Calculated properties

ligand substitution [Hf(OH)2(H2O)6]²⁺ + C2H5NO2 ⇄ [Hf(C2H5NO2)(OH)2(H2O)3]²⁺ + 3 H2O in aqueous medium, ligand, in any protonation state: glycinate; r²SCAN-D4/SMD//B3LYP-D4 with no outer waters (remark: not checked against measurements, and ωB97M-V/SMD's mean absolute error on binding constants is 8.1 log units); log K at 25 °C 7.5